Calculated properties

[r2SCAN] Cs₃RbRe₂O₈ (C2/m, no. 12): theoretical smallest direct gap = 1.09 eV, theoretical E_gap with SO coupling = 1.08 eV
[HSE06] RbNiAsF₆ (P3, no. 143): theoretical smallest direct gap = 5.55 eV
[HSE06] CsMnScCl₆ (P312, no. 149): theoretical smallest direct gap = 4.66 eV
[HSE06] Ca₂Bi₂O₇ (Imma, no. 74): theoretical smallest direct gap = 1.90 eV, theoretical E_gap with SO coupling = 1.92 eV, theoretical minimum direct band gap with spin-orbit coupling = 1.92 eV
[HSE06] AgCu₂InF₈ (I4̄, no. 82): theoretical smallest direct gap = 2.70 eV
[r2SCAN+rVV10] AgAlCr₄Te₈ (F4̄3m, no. 216): theoretical smallest direct gap = 0.12 eV, theoretical E_gap with SO coupling = 0.00 eV
[HSE06] NaTlAc₂Te₄ (P2/m, no. 10): theoretical smallest direct gap = 2.15 eV, theoretical E_gap with SO coupling = 1.66 eV, theoretical minimum direct band gap with spin-orbit coupling = 2.04 eV
[HSE06] Ag₂HgGeTe₂S₂ (Fmm2, no. 42): theoretical smallest direct gap = 0.55 eV, theoretical E_gap with SO coupling = 0.42 eV, theoretical minimum direct band gap with spin-orbit coupling = 0.53 eV